According to DFT-r2SCAN, an O atom (bonded to 1 In and 3 Zn at 1.88 to 2.12 Å) in a-InGaZnO₄ (low density, 5.53 g/cc) (defect-free, melt-quenched sample 2) (remark: such values missed their lab check; a learned potential made the glass) has a C_Q(¹⁷O) of -1.45 MHz and an EFG asymmetry parameter η of 0.68.
At the LAK on r²SCAN geometries level, an O atom (bonded to 2 In and 1 Zn at 1.89 to 2.12 Å) in amorphous phase of In-Ga-Zn-O with 2:1:1 cation stoichiometry (defect-free, melt-quenched sample 7) (remark: such values missed their lab check; a learned potential made the glass) shows a C_Q(¹⁷O) of 3.81 MHz.
At the r²SCAN with semicore states level, an O atom (bonded to 1 In and 3 Zn at 1.93 to 2.16 Å) in amorphous In-Ga-Zn oxide (In:Ga:Zn = 1:1:4) (defect-free, quenched sample 2) (remark: such values missed their lab check; a learned potential made the glass) shows a C_Q(¹⁷O) of -1.97 MHz.
According to LAK on r²SCAN geometries, an O atom (bonded to 2 Ga and 1 Zn; 2.74 Å from the defect) at an O vacancy (charge 0; the missing O was bonded to 3 In and 1 Ga; nearest metals Ga at 1.7 Å, In at 2.2 Å, In at 2.5 Å, In at 2.6 Å and Zn at 3.1 Å) in amorphous phase of In-Ga-Zn-O with 1:3:2 cation stoichiometry (remark: such values missed their lab check; a learned potential made the glass) has a C_Q(¹⁷O) of 3.72 MHz.
At the LAK on r²SCAN geometries level, an O atom (bonded to 4 In; 3.94 Å from the defect) at interstitial H (charge -1; as a hydroxyl; nearest metals In at 2.6 Å, In at 2.7 Å, In at 2.8 Å, In at 2.8 Å and Zn at 3.1 Å) in amorphous phase of In-Ga-Zn-O with 4:2:3 cation stoichiometry (remark: such values missed their lab check; a learned potential made the glass; it may ionize in a larger cell; metals trap two of the electrons, and in HSE06 such forms are almost never as stable as charge +1; includes a lasting rearrangement of the glass) shows a C_Q(¹⁷O) of 2.45 MHz.
At the DFT-r2SCAN level, an O atom (bonded to 2 In and 2 Zn at 1.97 to 2.15 Å) in amorphous phase of In-Ga-Zn-O with 5:1:6 cation stoichiometry (defect-free, melt-quenched sample 2) (remark: such values missed their lab check; a learned potential made the glass; the sign means little, as η is near 1) shows a C_Q(¹⁷O) of -2.17 MHz and an EFG asymmetry parameter η of 0.91.
According to HSE06 on r²SCAN geometries, an O atom (bonded to 4 In and 1 Ga; to 3 In and 1 Ga without the defect; 3.34 Å from the defect) at interstitial H (charge -1; as a hydroxyl; nearest metals Ga at 2.5 Å, In at 2.7 Å, In at 3.0 Å, In at 3.0 Å and In at 3.3 Å) in amorphous In-Ga-Zn oxide (In:Ga:Zn = 3:1:1) (remark: such values missed their lab check; a learned potential made the glass; it may ionize in a larger cell; metals trap two of the electrons, and in HSE06 such forms are almost never as stable as charge +1; includes a lasting rearrangement of the glass; the sign means little, as η is near 1) has a C_Q(¹⁷O) of 1.77 MHz.
According to DFT-r2SCAN, an O atom (bonded to 2 In, 1 Ga and 1 Zn; 2.85 Å from the defect) at an O vacancy holding two H (charge +2; as one H on metal and a hydroxyl; the missing O was bonded to 1 In and 3 Zn; nearest metals Zn at 1.7 Å, Zn at 2.2 Å, Zn at 2.2 Å, In at 2.5 Å and Zn at 3.0 Å) in amorphous In-Ga-Zn oxide (In:Ga:Zn = 2:1:3) (remark: such values missed their lab check; a learned potential made the glass) has a C_Q(¹⁷O) of 1.38 MHz and an EFG asymmetry parameter η of 0.86.
At the HSE06 on r²SCAN geometries level, an O atom (bonded to 3 In and 1 Zn; 3.95 Å from the defect) at an O vacancy holding one H (charge +1; as H on metal; the missing O was bonded to 2 In, 1 Ga and 1 Zn; nearest metals In at 2.0 Å, In at 2.2 Å, Ga at 2.3 Å, Zn at 2.9 Å and Ga at 3.3 Å) in amorphous phase of In-Ga-Zn-O with 3:1:2 cation stoichiometry (remark: such values missed their lab check; a learned potential made the glass) shows a C_Q(¹⁷O) of 1.39 MHz.